Simulation summary

GGA-PBEsol gives the barium strontium zinc fluoride BaSrZnF₆ (#44) a min. optical phonon freq. at Γ (imag. as negative) of -130.9 1/cm, an average electronic part of the relative permittivity of 2.538 and an orientationally averaged refractive index in the long-wavelength limit of 1.593.

r2SCAN+D3(BJ) predicts that rubidium dichloroiodide (#194) has an electron effective mass m* of 1.01 m₀.